Q: What does r2SCAN give for PdNi3Si4 [Pm]?
A: The density of states within about 0.2 eV of the Fermi energy is 0.253 states/eV per atom.